Simulation summary

the asymmetric 52.2° grain boundary (3 -4 0)/(2 -11 10) (Σ75) in fcc Ag by r2SCAN + Landauer transport (remark: this method missed its lab check; a form of nearly equal energy has another resistance; a lower structure may exist; may depend on the cell's size; may not be converged) => area-normalized resistance 0.181 fΩ m², mean electron reflectivity seen from the (3 $\bar{4}$ 0) grain 14.2 %, mean electron reflectivity seen from the (2 $\bar{1}$1 10) grain 13.9 %, Landauer conductance per unit area 0.7756 ×10¹⁵ S/m²
asymmetric 48.2° grain boundary (5 -7 1)/(-1 -1 1) (Σ15) in fluorite AuAl2 by PBEsol + Landauer transport (remark: the same calculation in r2SCAN missed its lab check on pure metals' clean boundaries) => area-normalized resistance 1.40 fΩ m², mean electron reflectivity seen from the (5 $\bar{7}$ 1) grain 50.0 %, mean electron reflectivity seen from the ($\bar{1}$ $\bar{1}$ 1) grain 52.2 %, Landauer conductance per unit area 0.3659 ×10¹⁵ S/m²
Ru(0001)/RhAl(110) junction between hcp Ru and CsCl-type RhAl, bottom-up, matched 15:8 in-plane cells, ≤ 1.9% lattice strain, aligned close-packed directions by PBEsol + Landauer transport (remark: the same calculation in r2SCAN missed its lab check on sharp joins of pure metals; an idealized interface) => area-normalized resistance 2.96 fΩ m², mean electron reflection probability for incidence from the lower Ru 86.3 %, R̄ for electrons incident from the upper RhAl 48.5 %, Landauer conductance per unit area 0.2276 ×10¹⁵ S/m²
(110)_bcc//(111)_fcc Ta/Cu interphase boundary, energetically best of 3 small realizations, bottom/top, coincidence cell of 10:14 surface cells, strained by ≤ 1.6%, close-packed directions 9° apart, ≈25% of atoms swapped at random between the two planes in contact by PBEsol + Landauer transport (remark: the same calculation in r2SCAN missed its lab check on sharp joins of pure metals; the mixing is imposed, and needn't be stable) => area-normalized resistance 1.02 fΩ m², mean electron reflection probability for incidence from the lower Ta 67.7 %, mean reflection coefficient for electrons arriving from the top Cu layer 48.9 %, Landauer conductance per unit area 0.5696 ×10¹⁵ S/m²
Σ33 (714)[11-2] symmetric tilt grain boundary in fcc Cu by PBEsol + Landauer transport (remark: the same calculation in r2SCAN missed its lab check) => area-normalized resistance 0.127 fΩ m², R̄ 12.8 %, Landauer conductance per unit area 1.010 ×10¹⁵ S/m²
fcc-Ir(111)/bcc-Mo(110) (7 ML)/fcc-Ir(111) junction, bottom-up layer order, 15:14:15 surface meshes in the common cell, largest strain 1.4%, in-plane misorientation of close-packed rows 11° between layers 1 and 2 and 11° between layers 2 and 3, crystal axes of the two leads aligned by PBEsol + Landauer transport (remark: the same calculation in r2SCAN missed its lab check on sharp joins of pure metals; an idealized interface) => area-normalized resistance 1.65 fΩ m², R̄ 75.9 %, Landauer conductance per unit area 0.4607 ×10¹⁵ S/m²
the bcc Mo(110) / about 7 Å of melt-quenched MoO2 / bcc W(110) junction, the lowest in energy of 3 small samples, listed from the bottom up, strained by up to 0.3%, close-packed rows parallel by r2SCAN + Landauer transport (remark: this method missed its lab check on sharp joins of pure metals; a learned potential made the glass; the film has reacted with the leads) => area-normalized resistance 11.8 fΩ m², mean electron reflection probability for incidence from the lower Mo 93.2 %, mean reflection coefficient for electrons arriving from the top W layer 90.4 %, Landauer conductance per unit area 0.07796 ×10¹⁵ S/m²
Al substituting for Rh at the asymmetric 52.2° grain boundary (3 -4 0)/(2 -11 10) (Σ75) in CsCl-type RhAl, lowest arrangement found, 3.01 antisite atoms per nm² by PBEsol + Landauer transport (remark: the same calculation in r2SCAN missed its lab check on pure metals' clean boundaries; may not be converged) => area-normalized resistance 4.63 fΩ m², mean electron reflectivity seen from the (3 $\bar{4}$ 0) grain 66.5 %, mean electron reflectivity seen from the (2 $\bar{1}$1 10) grain 66.4 %, Landauer conductance per unit area 0.1435 ×10¹⁵ S/m²
fcc Ir(111) / 4 atomic planes of CsCl-type RuAl(110) / fcc Ir(111) junction, listed from the bottom up, matched at 15:8:15 surface cells, strained by up to 2.2%, close-packed rows parallel, the two leads twinned by r2SCAN + Landauer transport (remark: this method missed its lab check on sharp joins of pure metals; an idealized interface) => area-normalized resistance 2.09 fΩ m², R̄ 79.5 %, Landauer conductance per unit area 0.3810 ×10¹⁵ S/m²
the (20-23)[1-210] symmetric tilt grain boundary in hcp Ru by LAK + Landauer transport (remark: the same calculation in r2SCAN missed its lab check) => area-normalized resistance 0.500 fΩ m², R̄ 46.1 %, Landauer conductance per unit area 0.9219 ×10¹⁵ S/m²
NiAl(110)/N/NiAl(110) sandwich (CsCl-type NiAl, 3.4 N atoms per nm²), sequence from the lowest layer up, close-packed atomic rows parallel to each other by LAK + Landauer transport (remark: the same calculation in r2SCAN missed its lab check on sharp joins of pure metals; an idealized interface) => area-normalized resistance 0.713 fΩ m², R̄ 42.2 %, Landauer conductance per unit area 0.5920 ×10¹⁵ S/m²
Σ3 (112)[1-10] symmetric tilt grain boundary in fcc Rh by r2SCAN + Landauer transport (remark: this method missed its lab check) => area-normalized resistance 0.368 fΩ m², R̄ 46.0 %, Landauer conductance per unit area 1.250 ×10¹⁵ S/m²
sigma-3 [1$\bar{1}$0] tilt boundary joining the (44$\bar{5}$) plane of one bcc Mo grain to the ($\bar{2}$$\bar{2}$7) plane of the other by LAK + Landauer transport (remark: the same calculation in r2SCAN missed its lab check) => area-normalized resistance 0.719 fΩ m², mean electron reflectivity seen from the (44$\bar{5}$) grain 45.2 %, mean electron reflectivity seen from the ($\bar{2}$$\bar{2}$7) grain 46.2 %, Landauer conductance per unit area 0.6355 ×10¹⁵ S/m²
bcc Mo(110) / Si-terminated fluorite CoSi2(111) junction, layers listed bottom to top, 15:8 commensurate supercell, up to 2.4% strain, close-packed directions misaligned by 5° between successive crystals by LAK + Landauer transport (remark: the same calculation in r2SCAN missed its lab check on sharp joins of pure metals; an idealized interface; a layer is distorted or partly rebuilt) => area-normalized resistance 2.02 fΩ m², mean electron reflection probability for incidence from the lower Mo 72.3 %, R̄ for electrons incident from the upper CoSi$_{2}$ 59.2 %, Landauer conductance per unit area 0.3251 ×10¹⁵ S/m²
hcp Ru(0001) / C11b WSi2(110) junction, bottom-up, matched 3:1 in-plane cells, ≤ 2% lattice strain, aligned close-packed directions by PBEsol+SOC + Landauer transport (remark: the same calculation in r2SCAN missed its lab check on sharp joins of pure metals; an idealized interface; sensitive to the cell, as the crystal has few channels) => area-normalized resistance 14.3 fΩ m², mean electron reflection probability for incidence from the lower Ru 96.8 %, R̄ for electrons incident from the upper WSi$_{2}$ 60.3 %, Landauer conductance per unit area 0.05510 ×10¹⁵ S/m²
(20$\bar{2}$5)[1$\bar{2}$10] symmetric tilt grain boundary of hcp Zr by PBEsol + Landauer transport (remark: the same calculation in r2SCAN missed its lab check; may depend on the cell's size) => area-normalized resistance 1.91 fΩ m², R̄ 53.5 %, Landauer conductance per unit area 0.2797 ×10¹⁵ S/m²